With DFT (r2SCAN), we obtain for TaNb2AlB8 in P6/mmm an interband contribution to ε2 at 0.5 eV of 64, an interband contribution to ε2 at 0.75 eV of 52, an interband contribution to ε2 at 1 eV of 37, an interband contribution to ε2 at 1.25 eV of 33, an interband contribution to ε2 at 1.5 eV of 28 and an interband contribution to ε2 at 2 eV of 21.
Calculations on LaMnNiSi₂ in #119 with DFT (r2SCAN) yield an interband contribution to ε2 at 0.5 eV of 28, an interband contribution to ε2 at 0.75 eV of 22, an interband contribution to ε2 at 1 eV of 17, an interband contribution to ε2 at 1.25 eV of 15, an interband contribution to ε2 at 1.5 eV of 18 and an interband contribution to ε2 at 2 eV of 17.
With DFT (r2SCAN), we obtain for La3Ni8Cu in R3m an interband contribution to ε2 at 0.5 eV of 61, an interband contribution to ε2 at 0.75 eV of 51, an interband contribution to ε2 at 1 eV of 50, an interband contribution to ε2 at 1.25 eV of 45, an interband contribution to ε2 at 1.5 eV of 34 and an interband contribution to ε2 at 2 eV of 23.
With DFT (r2SCAN), we obtain for Co2NiPd in P4/nmm an interband contribution to ε2 at 3 eV of 13 and an interband contribution to ε2 at 5 eV of 4.4.